Calculated properties

| crystal | symmetry | system | functional | calculated band gap [eV] |
|---|---|---|---|---|
| Ni2SnBi | #164 | m/n superlattice, m = 2, n = 2 | DFT-r2SCAN | 0.0 |
| Mg3SSe2 | I-4m2 | - | HSE06@PBE | 3.7 |
| Fe2Co2PdPtNi2 | #47 | m/n superlattice, m = 1, n = 1 | revTPSS | 0.0 |
| TaVN2 | #44 | - | DFT-PBEsol | 0.0 |
| ordered In0.5Ga0.5S | - | ultrathin sheet, bilayer, 0° twist, S over deeper-lying S | HSE06+D3(BJ) | 2.2 |
| tetragonal perovskite KNbO3 | - | - | HSE06@PBE | 3.5 |
| KAgTa2O6 | #123 | m/n superlattice, m = 1, n = 1 | HSE06@PBE | 3.9 |
| BiSbSeTe2 | - | ultrathin sheet, bilayer, 180° twist, Te on top of Sb | DFT (LDA) | 0.5 |
| MoGeSi | #107 | - | DFT-PBE | 0.0 |
| CsSc2CAs | #99 | - | DFT-PBEsol | 0.7 |
| AlBNP | #156 | - | PBE0@PBE | 2.8 |
| La4Sb2F4BrCl | #25 | m/n superlattice, m = 2, n = 2 | DFT (LDA) | 0.0 |
| In2S3 | - | ultrathin sheet, two monolayers stacked with a 180° twist, sulfur above sulfur | HSEsol | 1.7 |
| InBN2 | #156 | - | GW (G₀W₀@PBE) | 1.6 |
| PbTl2GeTe2 | - | ultrathin sheet, bilayer, 180° twist, Te on top of Pb | PBE+D3(BJ) | 0.0 |
| AlGaPAs | Pmm2 | 1 + 1 superlattice | HSE06@PBE | 1.9 |
| InPN2 | - | ultrathin sheet, bilayer, 180° twist, N above a hollow site | DFT (LDA) | 0.0 |
| ordered Hf0.5Ti0.5SeTe0.5S0.5 | #156 | m/n superlattice, m = 2, n = 2 | DFT (LDA) | 0.0 |
| ZnMnSeS | #156 | m/n superlattice, m = 2, n = 2 | DFT-HSE06 | 1.7 |
| ordered Ti2Al0.5Ga0.5C | #187 | m/n superlattice, m = 1, n = 1 | DFT-PBE | 0.0 |
| GeSe2 | - | ultrathin sheet | DFT (LDA) | 0.0 |
| ordered Mg0.5Cd0.5S | #122 | - | DFT-PBEsol | 2.1 |
| Nb3CN2 | P-6m2 | - | DFT (LDA) | 0.0 |
| AlGaCO | #160 | m/n superlattice, m = 1, n = 1 | DFT-HSE06 | 0.0 |
| MgSn2Br6 | P-31m | - | DFT (LDA) | 1.5 |
| GeSc2Se2Te2 | - | ultrathin sheet, two monolayers stacked with a 180° twist, selenium above selenium | rev-vdW-DF2 | 0.0 |
| CuRuRhNiAl4 | #25 | m/n superlattice, m = 1, n = 1 | DFT-PBEsol | 0.0 |
| MoSTe | - | ultrathin sheet, bilayer, parallel stacking, Te over S | PBE+D3(BJ)-ATM | 0.0 |
| MoSe2 | - | ultrathin sheet, bilayer, 180° twist, Se above a hollow site | HSE06@PBE | 1.8 |
| Bi2Se2Te | - | ultrathin sheet, bilayer, 0° twist, Se atop Se | DFT-PBE | 1.0 |
| ordered In0.5Al0.25Ga0.25N | #6 | m/n superlattice, m = 2, n = 2 | WC | 0.8 |
| ordered WSi0.5Ge0.5 | #25 | - | DFT-PBE | 0.0 |